Calculated properties

Ba2CaMoO6 (space group Fm-3m) | GGA-PBE | formation energy -2.72 eV per atom